Calculated properties

compound	space group	method	reciprocal screening length [Å⁻¹]
monoclinic ordered Ba₂Hg₀.₅Cd₀.₅P₂	No. 8	a fit to the RPA's screening (on r2SCAN's bands)	1.19
BaSrPBr	R3m	a fit to the RPA's screening (on r2SCAN's bands)	1.16
tetragonal Mg₂ZnBeS₄	No. 82	a fit to the RPA's screening (on r2SCAN's bands)	1.25
orthorhombic Si₃O₅F₂	No. 40	a fit to the RPA's screening (on r2SCAN's bands)	1.24
orthorhombic Rb₅NaSe₃	No. 38	a fit to the RPA's screening (on r2SCAN's bands)	1.13
cubic Cs₄AgH₃	No. 221	a fit to the RPA's screening (on r2SCAN's bands)	1.01
rhombohedral BaSc₂ZrSe₆	No. 148	a fit to the RPA's screening (on r2SCAN's bands)	1.17
CsIO4	I41/a	a fit to the RPA's screening (on r2SCAN's bands)	1.29